Simulation summary

PbVO3Cl [Pnma], (001) surface, 7.1 Å film by HSE06 hybrid DFT → CBM depth below vacuum 4.44 eV
GaI$_{2}$ [C2], (100) face, 12.4 Å slab by HSE12s → CBM depth below vacuum 3.61 eV
ordered Sn$_{0.5}$Si$_{0.5}$O$_{2}$ [Cmmm], (010) face, 12.9 Å slab by DFT (PBEsol) → CBM depth below vacuum 5.77 eV
4H-AgI, atomically thin sheet, 4-layer stack by optPBE-vdW (remark: doubtful) → CBM depth below vacuum 4.21 eV
CdHg2S3 [Imm2], (100) surface, 12.4 Å film by vdW-DF3-opt2 → CBM depth below vacuum 5.20 eV
ordered Mg$_{0.5}$Zn$_{0.5}$Se [Pmc2$_{1}$], (010) face, 21.3 Å slab by r2SCAN meta-GGA → CBM depth below vacuum 3.55 eV
MgCuP [P6$_{3}$mc], (11-20) face, 7.9 Å slab by DFT (PBEsol) → CBM depth below vacuum 3.34 eV
Sc$_{2}$Se$_{2}$Te [Immm], (100) face, 5.9 Å slab by HSEsol → CBM depth below vacuum 4.30 eV